Simulation summary

| compound | symmetry | theory | largest spin moment within a sphere [μB] |
|---|---|---|---|
| K2RuCl2F4 | C2/m | DFT (r2SCAN) | 1.18 |